DFT results

| Formula | Symmetry | Theory | Remark | Calculated band gap E$_{g}$ [eV] |
|---|---|---|---|---|
| CsPrTiSe$_{4}$ | P2$_{1}$/m | HSE06 | 4f levels left out | 2.52 |